First-principles data

Calculations on a neutral vacant nickel site (Vac_Ni) in NiCo3P4 (Pm, monoclinic) (32-atom host supercell) with DFT-r2SCAN yield a density of states within about 0.4 eV of the Fermi level of 0.479 states/eV per atom.
With r2SCAN+rVV10, we obtain for a sheet of ScGeTe4 (Cmc21) (2 layers) a work function of 5.1 eV.
Calculations on WTaS3Se (P1, triclinic) with HISS yield a density of states within about 0.4 eV of the Fermi level of 0.274 states/eV per atom.
With DFT-HSE06, we obtain for the (010) face of Cu9Ag (C2/m, monoclinic) (thickness t = 7.2 Å) (remark: doubtful: it includes the strain energy of another functional's geometry) a surface energy of 1.3 J/m2.
Calculations on a neutral vacant magnesium site (Vac_Mg) (site 3 of 4) in CuMg7O8 (P4/mmm, tetragonal) (32-atom host supercell) with PBEsol+DMFT (remark: doubtful: the result may owe much to the strain of another method's geometry) yield a largest lasting moment of a d shell in the paramagnet of 0.037 μB and a largest instantaneous moment of a d shell of 0.856 μB.
Calculations on Cr substituting for Fe in LiFePO4 (Cmcm) (1 in 4) with DFT-PBEsol (remark: doubtful: the moment doesn't fit the electron count, so bands are partly filled on this k-mesh) yield a net spin moment of the cell of 15.29 μB and a largest spin moment on one atom of 3.417 μB.
Calculations on the (11-20) face of bismuth (P6_3/mmc, hexagonal) (thickness t = 10.7 Å) with DFT-r2SCAN (remark: doubtful) yield a work function of 4.0 eV. Experiment gives Bi (α-As type, R-3m) a work function of 4.3 eV.
Calculations on ordered GaSe0.5S0.5 (Cm, monoclinic) with SOGGA11-X yield a calculated widest gap near the Fermi level of 3.931 eV and a calculated gap between filled and empty levels of 3.931 eV.
Calculations on Fe5As (Cmmm, orthorhombic) with DFT-HSE06 yield a magnetic moment of 2.3 μB/atom.
Calculations on a slab cut parallel to the (10-11) plane of AlZn4 (~10 Å thick ({733} of the parent cubic lattice), outermost Zn replaced by Cd) with DFT-r2SCAN yield a density of states within about 0.2 eV of the Fermi level of 0.258 states/eV per atom.
Calculations on Cd4HgS3Se2 (Imm2) with TM yield a hole mass (harmonic mean over directions) of 0.218 m_e.
With HSE06+D3(BJ), we obtain for antimony at the selenium position (Sb_Se) (site 2 of 4) in ordered In0.25Ga0.75Se (Pmm2, orthorhombic) (1 of 16 replaced) (remark: doubtful) a calculated widest gap near the Fermi level of 0.983 eV, a net spin moment of the cell of 0.000 μB and a largest spin moment on one atom of 0.000 μB.